* rhombohedral InS in R3m, no. 160, under biaxial strain of -1.2% in the (0001) plane: PBEsol on HSE06 bands with spin–orbit coupling spherically averaged electron mobility μ_n (300 K) 577.5 cm² V⁻¹ s⁻¹, electron mobility μ_n (avg. in strained plane, T = 300 K) 516.5 cm² V⁻¹ s⁻¹, out-of-plane electron mobility at 300 K under in-plane strain 699.7 cm² V⁻¹ s⁻¹, p-type carrier mobility at 300 K (orientational average) 64.11 cm² V⁻¹ s⁻¹, hole mobility at 300 K averaged over directions in the strained plane 17.96 cm² V⁻¹ s⁻¹, out-of-plane hole mobility at 300 K (normal to the strain plane) 156.4 cm² V⁻¹ s⁻¹; vs experimental value: unstrained InS (orthorhombic, Pnnm): electron mobility = 50 cm²/(V s)
* tetragonal Sn2GeSi in P-4m2, no. 115, under 2 GPa: PBEsol on HSE06 bands with spin–orbit coupling (remark: doubtful) spherically averaged electron mobility μ_n (300 K) 12120 cm² V⁻¹ s⁻¹, μ_n (⊥ c, T = 300 K) 11360 cm² V⁻¹ s⁻¹
* tetragonal MgBeZn2O4 in I-42m, no. 121: PBEsol on HSE06 bands with spin–orbit coupling spherically averaged electron mobility μ_n (300 K) 206.0 cm² V⁻¹ s⁻¹, μ_n (⊥ c, T = 300 K) 203.8 cm² V⁻¹ s⁻¹, c-axis electron mobility μ_n (300 K) 210.5 cm² V⁻¹ s⁻¹
* Mg3ZnO4 in R-3m, -0.5% uniaxial strain along [0001]: PBEsol on HSE06 bands with spin–orbit coupling spherically averaged electron mobility μ_n (300 K) 191.8 cm² V⁻¹ s⁻¹, electron mobility along the stress direction at 300 K 196.3 cm² V⁻¹ s⁻¹, mean transverse electron mobility (⊥ to the loading axis, 300 K) 189.6 cm² V⁻¹ s⁻¹
* ZB GaAs, +3% uniaxial deformation along [001]: PBEsol on HSE06 bands with spin–orbit coupling spherically averaged electron mobility μ_n (300 K) 10220 cm² V⁻¹ s⁻¹, electron mobility along the stress direction at 300 K 9673 cm² V⁻¹ s⁻¹, mean transverse electron mobility (⊥ to the loading axis, 300 K) 10490 cm² V⁻¹ s⁻¹, p-type carrier mobility at 300 K (orientational average) 770.1 cm² V⁻¹ s⁻¹, hole mobility along the stress direction at 300 K 485.0 cm² V⁻¹ s⁻¹, 300 K mobility of holes averaged over directions perpendicular to the stress 912.7 cm² V⁻¹ s⁻¹; vs experimental value: unstrained GaAs (F-43m): hole mobility = 400 cm²/(V s) (bulk); unstrained GaAs (sphalerite, F-43m): electron mobility = 8800 cm²/(V s) (298 K)
* pseudocubic Si3P4 in P-43m, no. 215: PBEsol on HSE06 bands with spin–orbit coupling spherically averaged electron mobility μ_n (300 K) 300.9 cm² V⁻¹ s⁻¹, electron mobility μ_n (avg. in strained plane, T = 300 K) 300.9 cm² V⁻¹ s⁻¹, out-of-plane electron mobility at 300 K under in-plane strain 300.9 cm² V⁻¹ s⁻¹, p-type carrier mobility at 300 K (orientational average) 122.7 cm² V⁻¹ s⁻¹, hole mobility at 300 K averaged over directions in the strained plane 122.7 cm² V⁻¹ s⁻¹, out-of-plane hole mobility at 300 K (normal to the strain plane) 122.7 cm² V⁻¹ s⁻¹
* rhombohedral GaS in R3m, no. 160: PBEsol on HSE06 bands with spin–orbit coupling spherically averaged electron mobility μ_n (300 K) 92.53 cm² V⁻¹ s⁻¹, μ_n (⊥ c, T = 300 K) 96.94 cm² V⁻¹ s⁻¹, c-axis electron mobility μ_n (300 K) 83.71 cm² V⁻¹ s⁻¹, electron mobility μ_n (avg. in strained plane, T = 300 K) 96.94 cm² V⁻¹ s⁻¹, out-of-plane electron mobility at 300 K under in-plane strain 83.71 cm² V⁻¹ s⁻¹, p-type carrier mobility at 300 K (orientational average) 66.93 cm² V⁻¹ s⁻¹; vs experimental value: GaS (P63/mmc): electron mobility = 25 cm²/(V s) (single crystal, 298 K, Hall mobility, n-type, under illumination, photo-Hall effect), electron mobility = 12 cm²/(V s) (Hall mobility), hole mobility = 80 cm²/(V s)
* tetragonal InAlSb2 in P-4m2, no. 115: PBEsol on HSE06 bands with spin–orbit coupling spherically averaged electron mobility μ_n (300 K) 7066 cm² V⁻¹ s⁻¹, μ_n (⊥ c, T = 300 K) 7026 cm² V⁻¹ s⁻¹, c-axis electron mobility μ_n (300 K) 7147 cm² V⁻¹ s⁻¹, electron mobility μ_n (avg. in strained plane, T = 300 K) 7026 cm² V⁻¹ s⁻¹, out-of-plane electron mobility at 300 K under in-plane strain 7147 cm² V⁻¹ s⁻¹, p-type carrier mobility at 300 K (orientational average) 626.6 cm² V⁻¹ s⁻¹; vs experimental value: Al0.5In0.5Sb (alloy, F-43m): hole mobility = 80 cm²/(V s) (298 K)
* rhombohedral RbRhTe2 in R3m, no. 160: PBEsol on HSE06 bands with spin–orbit coupling spherically averaged electron mobility μ_n (300 K) 511.6 cm² V⁻¹ s⁻¹, μ_n (⊥ c, T = 300 K) 661.1 cm² V⁻¹ s⁻¹, c-axis electron mobility μ_n (300 K) 212.7 cm² V⁻¹ s⁻¹, p-type carrier mobility at 300 K (orientational average) 53.80 cm² V⁻¹ s⁻¹, 300 K ab-plane hole mobility μ_h 80.35 cm² V⁻¹ s⁻¹, hole mobility parallel to c at T = 300 K 0.693 cm² V⁻¹ s⁻¹
* tetragonal Sn2GeSi5 in P-42m, no. 111, +3% uniaxial deformation along [110]: PBEsol on HSE06 bands with spin–orbit coupling spherically averaged electron mobility μ_n (300 K) 11310 cm² V⁻¹ s⁻¹, electron mobility along the stress direction at 300 K 13370 cm² V⁻¹ s⁻¹, mean transverse electron mobility (⊥ to the loading axis, 300 K) 10280 cm² V⁻¹ s⁻¹
* rhombohedral Ca2STe in R3m, no. 160: PBEsol on HSE06 bands with spin–orbit coupling spherically averaged electron mobility μ_n (300 K) 82.05 cm² V⁻¹ s⁻¹, μ_n (⊥ c, T = 300 K) 76.40 cm² V⁻¹ s⁻¹, c-axis electron mobility μ_n (300 K) 93.34 cm² V⁻¹ s⁻¹
* rhombohedral BSe in R-3m, no. 166, under biaxial strain of -1% in the (0001) plane: PBEsol on HSE06 bands with spin–orbit coupling spherically averaged electron mobility μ_n (300 K) 535.4 cm² V⁻¹ s⁻¹, electron mobility μ_n (avg. in strained plane, T = 300 K) 583.7 cm² V⁻¹ s⁻¹, out-of-plane electron mobility at 300 K under in-plane strain 438.8 cm² V⁻¹ s⁻¹, hole mobility at 300 K averaged over directions in the strained plane 154.5 cm² V⁻¹ s⁻¹
* cubic TiAuGa in F-43m, no. 216, under biaxial strain of -1.2% in the (001) plane: PBEsol on HSE06 bands with spin–orbit coupling spherically averaged electron mobility μ_n (300 K) 238.8 cm² V⁻¹ s⁻¹, electron mobility μ_n (avg. in strained plane, T = 300 K) 228.4 cm² V⁻¹ s⁻¹, out-of-plane electron mobility at 300 K under in-plane strain 259.6 cm² V⁻¹ s⁻¹, p-type carrier mobility at 300 K (orientational average) 55.18 cm² V⁻¹ s⁻¹, hole mobility at 300 K averaged over directions in the strained plane 58.22 cm² V⁻¹ s⁻¹, out-of-plane hole mobility at 300 K (normal to the strain plane) 49.09 cm² V⁻¹ s⁻¹
* tetragonal AlPS4 in I-4, no. 82, under biaxial strain of -1% in the (001) plane: PBEsol on HSE06 bands with spin–orbit coupling spherically averaged electron mobility μ_n (300 K) 37.22 cm² V⁻¹ s⁻¹, electron mobility μ_n (avg. in strained plane, T = 300 K) 29.56 cm² V⁻¹ s⁻¹, out-of-plane electron mobility at 300 K under in-plane strain 52.53 cm² V⁻¹ s⁻¹, p-type carrier mobility at 300 K (orientational average) 18.02 cm² V⁻¹ s⁻¹, hole mobility at 300 K averaged over directions in the strained plane 16.90 cm² V⁻¹ s⁻¹, out-of-plane hole mobility at 300 K (normal to the strain plane) 20.27 cm² V⁻¹ s⁻¹
* GaAlB2N4 in R3m, at 20 GPa: PBEsol on HSE06 bands with spin–orbit coupling spherically averaged electron mobility μ_n (300 K) 285.3 cm² V⁻¹ s⁻¹, μ_n (⊥ c, T = 300 K) 246.8 cm² V⁻¹ s⁻¹, c-axis electron mobility μ_n (300 K) 362.3 cm² V⁻¹ s⁻¹, p-type carrier mobility at 300 K (orientational average) 33.79 cm² V⁻¹ s⁻¹, 300 K ab-plane hole mobility μ_h 49.77 cm² V⁻¹ s⁻¹, hole mobility parallel to c at T = 300 K 1.835 cm² V⁻¹ s⁻¹
* orthorhombic BeCdSeTe in Pmm2, no. 25, +1% uniaxial deformation along [001]: PBEsol on HSE06 bands with spin–orbit coupling spherically averaged electron mobility μ_n (300 K) 477.0 cm² V⁻¹ s⁻¹, electron mobility along the stress direction at 300 K 484.9 cm² V⁻¹ s⁻¹, mean transverse electron mobility (⊥ to the loading axis, 300 K) 473.1 cm² V⁻¹ s⁻¹, p-type carrier mobility at 300 K (orientational average) 122.6 cm² V⁻¹ s⁻¹, hole mobility along the stress direction at 300 K 86.61 cm² V⁻¹ s⁻¹, 300 K mobility of holes averaged over directions perpendicular to the stress 140.6 cm² V⁻¹ s⁻¹
* cubic InB3N4 in P-43m, no. 215, under biaxial strain of +2% in the (111) plane: PBEsol on HSE06 bands with spin–orbit coupling spherically averaged electron mobility μ_n (300 K) 49.52 cm² V⁻¹ s⁻¹, electron mobility μ_n (avg. in strained plane, T = 300 K) 46.32 cm² V⁻¹ s⁻¹, out-of-plane electron mobility at 300 K under in-plane strain 55.91 cm² V⁻¹ s⁻¹
* ScInAlN3 in P3m1, +1% biaxial strain in the (0001) plane: PBEsol on HSE06 bands with spin–orbit coupling spherically averaged electron mobility μ_n (300 K) 164.7 cm² V⁻¹ s⁻¹, electron mobility μ_n (avg. in strained plane, T = 300 K) 172.2 cm² V⁻¹ s⁻¹, out-of-plane electron mobility at 300 K under in-plane strain 149.7 cm² V⁻¹ s⁻¹, p-type carrier mobility at 300 K (orientational average) 84.76 cm² V⁻¹ s⁻¹, hole mobility at 300 K averaged over directions in the strained plane 43.36 cm² V⁻¹ s⁻¹, out-of-plane hole mobility at 300 K (normal to the strain plane) 167.6 cm² V⁻¹ s⁻¹
* CaMgTe2 in R-3m, -1.2% biaxial strain in the (0001) plane: PBEsol on HSE06 bands with spin–orbit coupling spherically averaged electron mobility μ_n (300 K) 101.9 cm² V⁻¹ s⁻¹, electron mobility μ_n (avg. in strained plane, T = 300 K) 86.78 cm² V⁻¹ s⁻¹, out-of-plane electron mobility at 300 K under in-plane strain 132.2 cm² V⁻¹ s⁻¹, p-type carrier mobility at 300 K (orientational average) 50.95 cm² V⁻¹ s⁻¹, hole mobility at 300 K averaged over directions in the strained plane 60.23 cm² V⁻¹ s⁻¹, out-of-plane hole mobility at 300 K (normal to the strain plane) 32.42 cm² V⁻¹ s⁻¹
* trigonal InAl2As3 in P3m1, no. 156: PBEsol on HSE06 bands with spin–orbit coupling spherically averaged electron mobility μ_n (300 K) 3392 cm² V⁻¹ s⁻¹, μ_n (⊥ c, T = 300 K) 3388 cm² V⁻¹ s⁻¹, c-axis electron mobility μ_n (300 K) 3401 cm² V⁻¹ s⁻¹, p-type carrier mobility at 300 K (orientational average) 279.4 cm² V⁻¹ s⁻¹, 300 K ab-plane hole mobility μ_h 397.5 cm² V⁻¹ s⁻¹, hole mobility parallel to c at T = 300 K 43.09 cm² V⁻¹ s⁻¹
* orthorhombic AlBP2 in Pmn21, no. 31, +2.4% uniaxial deformation along [001]: PBEsol on HSE06 bands with spin–orbit coupling spherically averaged electron mobility μ_n (300 K) 177.6 cm² V⁻¹ s⁻¹, electron mobility along the stress direction at 300 K 65.36 cm² V⁻¹ s⁻¹, mean transverse electron mobility (⊥ to the loading axis, 300 K) 233.7 cm² V⁻¹ s⁻¹, p-type carrier mobility at 300 K (orientational average) 307.7 cm² V⁻¹ s⁻¹, hole mobility along the stress direction at 300 K 141.5 cm² V⁻¹ s⁻¹, 300 K mobility of holes averaged over directions perpendicular to the stress 390.8 cm² V⁻¹ s⁻¹
* monoclinic InAlN2 in Cm, no. 8: PBEsol on HSE06 bands with spin–orbit coupling spherically averaged electron mobility μ_n (300 K) 858.7 cm² V⁻¹ s⁻¹, p-type carrier mobility at 300 K (orientational average) 57.53 cm² V⁻¹ s⁻¹
* orthorhombic GaAl3N4 in Amm2, no. 38, -1% uniaxial deformation along [100]: PBEsol on HSE06 bands with spin–orbit coupling spherically averaged electron mobility μ_n (300 K) 626.4 cm² V⁻¹ s⁻¹, electron mobility along the stress direction at 300 K 561.8 cm² V⁻¹ s⁻¹, mean transverse electron mobility (⊥ to the loading axis, 300 K) 658.7 cm² V⁻¹ s⁻¹, p-type carrier mobility at 300 K (orientational average) 79.64 cm² V⁻¹ s⁻¹, hole mobility along the stress direction at 300 K 183.9 cm² V⁻¹ s⁻¹, 300 K mobility of holes averaged over directions perpendicular to the stress 27.48 cm² V⁻¹ s⁻¹; vs experimental value: Al0.75Ga0.25N (alloy, P63mc): electron mobility = 23.3 cm²/(V s) (film, 8.1e+18 carriers per cm³, n-type, Si-doped)
* rhombohedral AlBN2 in R3m, no. 160, shear strain of +0.75% between the [1-100] and [0001] directions: PBEsol on HSE06 bands with spin–orbit coupling spherically averaged electron mobility μ_n (300 K) 253.9 cm² V⁻¹ s⁻¹